DFT results

MFM capacitor at 0 V (ferroelectric: Pca21 ZrO2 (111), both electrodes: V (111)), 6 cation planes thick, bcc V strained to fit the film, abrupt single-domain model, polarization counted from cubic fluorite, at the interface that the polarization points away from; r2SCAN+rVV10 (remark: not checked against measurements; an electrode reconstructed); areal density of contacts between oxygen in the film and vanadium in the electrode: 15.3 per nm²; closest O(film)···V(electrode) contact: 1.92 Å; mean separation of film O and electrode V atoms in contact across the interface: 2.03 Å; areal density of contacts between zirconium in the film and vanadium in the electrode: 39.4 per nm²; closest Zr(film)···V(electrode) contact: 2.79 Å; mean separation of film Zr and electrode V atoms in contact across the interface: 3.44 Å